First-principles data

1. orthorhombic Ag2NiGaF8 (010) surface in Cmmm, 7.4-Å-thick slab: SevenNet-0 (machine-learned potential) surface energy σ 0.09 J m-2
2. BaCu2P4 in Fddd, (010) surface, 7.5 Å film: PET-OMAD-S (machine-learned potential) surface energy σ 0.70 J m-2
3. ZrV4Ru5 in P4/mmm, (110) surface, 6.3 Å film: r2SCAN surface energy σ 2.53 J m-2
4. monoclinic LiSbS (010) surface in P2_1/m, 10.9-Å-thick slab: r2SCAN (remark: doubtful: the cells may differ in a second way, such as a distortion that only some of them made, so their differences needn't come from the stated change) surface energy σ 0.50 J m-2
5. InGa4AsSb4 in R3m, (11-20) surface, 6.5 Å film: PET-OMat-S (machine-learned potential) surface energy σ 0.41 J m-2
6. CoAsO4 in Imma, (110) surface, 6.0 Å film: LDA (remark: doubtful: it includes the strain energy of another functional's geometry) surface energy σ 1.27 J m-2
7. rhombohedral Pd2Te3 (10-11) surface in R-3c, 8.6-Å-thick slab: PBEsol surface energy σ 0.57 J m-2
8. orthorhombic Rb2PdF3Cl (110) surface in Amm2, 3.5-Å-thick slab: PET-MAD-S 1.6 (machine-learned potential) surface energy σ 0.21 J m-2
9. tetragonal FeIr4Zn (110) surface in P4/mmm, 7.6-Å-thick slab: PBEsol (remark: not the ground state) surface energy σ 2.90 J m-2
10. triclinic LaO2 (100) surface in P-1, 8.8-Å-thick slab: vdW-DF2 (remark: doubtful: it includes the strain energy of another functional's geometry) surface energy σ 0.88 J m-2
11. tetragonal TiPd4Ni3Ge4 (001) surface in P-42m, 12.8-Å-thick slab: r2SCAN (remark: doubtful) surface energy σ 0.88 J m-2
12. NbVMo3 in Cmcm, (110) surface, 8.5 Å film: PBEsol surface energy σ 3.19 J m-2
13. tetragonal MoRh3Zn2 (110) surface in P4/mmm, 8.0-Å-thick slab: HSEsol (remark: doubtful: it includes the strain energy of another functional's geometry) surface energy σ 2.35 J m-2
14. monoclinic Hf2V2C3 (001) surface in C2/m, 14.9-Å-thick slab: SevenNet-l3i5 (machine-learned potential) surface energy σ 2.25 J m-2
15. monoclinic CuBi3O6 (110) surface in P2/m, 9.5-Å-thick slab: vdW-DF3-opt2 (remark: doubtful: it includes the strain energy of another functional's geometry) surface energy σ 0.60 J m-2
16. tetragonal Sr4SnP (101) surface in P4/mmm, 17.4-Å-thick slab: r²SCAN+D3(BJ)-ATM+SOC (remark: doubtful: it includes the strain energy of another functional's geometry) surface energy σ 0.52 J m-2
17. Nb5Fe in Cmmm, (100) surface, 6.8 Å film: MEAM (force field) surface energy σ 2.31 J m-2
18. monoclinic SrH2PbO2Br2 (010) surface in Cm, 10.1-Å-thick slab: LDA (remark: doubtful: it includes the strain energy of another functional's geometry) surface energy σ 0.52 J m-2
19. Zr2Pt2GaSb in I-42d, (110) surface, 8.8 Å film: PET-OMAD-S (machine-learned potential) surface energy σ 1.72 J m-2
20. tetragonal ordered Ta0.5Nb0.5C (100) surface in P4/nmm, 6.3-Å-thick slab: r²SCAN+SOC (remark: doubtful: it includes the strain energy of another functional's geometry) surface energy σ 3.32 J m-2
21. monoclinic Ca3Cu2Al7 (100) surface in C2/m, 13.5-Å-thick slab: MACE-MPA-0 (machine-learned potential) surface energy σ 0.90 J m-2
22. cubic CuInSn (110) surface in F-43m, 13.4-Å-thick slab: PBEsol surface energy σ 0.69 J m-2
23. Ag3Al7 in C2/m, (110) surface, 8.7 Å film: PET-OMAD-S (machine-learned potential) surface energy σ 0.99 J m-2
24. YPdGe2 in P21/m, (110) surface, 8.6 Å film: r²SCAN+D3(BJ)-ATM surface energy σ 1.11 J m-2
25. cubic TiNb2Mo (110) surface in Fm-3m, 11.3-Å-thick slab: r²SCAN+SOC (remark: doubtful: it includes the strain energy of another functional's geometry) surface energy σ 2.26 J m-2
26. tetragonal TaPdZn2 (110) surface in P4/mmm, 6.1-Å-thick slab: optB86b-vdW (remark: doubtful: it includes the strain energy of another functional's geometry) surface energy σ 2.01 J m-2
27. HfNi8 in I4/mmm, (110) surface, 10.7 Å film: PBEsol surface energy σ 2.60 J m-2
28. monoclinic Ag8Zn2Ga (110) surface in C2/m, 7.8-Å-thick slab: r2SCAN surface energy σ 1.05 J m-2
29. trigonal Fe2Ni7 (0001) surface in P-31m, 18.1-Å-thick slab: PBEsol surface energy σ 2.19 J m-2
30. tetragonal ordered In0.8Ga0.2P0.8As0.2 (100) surface in I-4m2, 8.2-Å-thick slab: r2SCAN (remark: doubtful: it includes the strain energy of another functional's geometry) surface energy σ 0.69 J m-2
31. monoclinic GaAl2AsSb2 (010) surface in Cm, 4.2-Å-thick slab: PET-OMat-S (machine-learned potential) surface energy σ 0.45 J m-2
32. trigonal Co2AuCu3Sn6 (11-20) surface in P312, 7.0-Å-thick slab: r2SCAN surface energy σ 0.98 J m-2